LiPd2Mn (space group #225), constrained to the MnPd2Sb lattice by PBE+D2 (remark: doubtful) → Fermi velocity averaged over the Fermi surface 7.227 10⁵ m/s
AuBSe2 (space group #156), (0001) biaxial strain, ε = -4.5% by WC (remark: doubtful) → Fermi velocity averaged over the Fermi surface 10.63 10⁵ m/s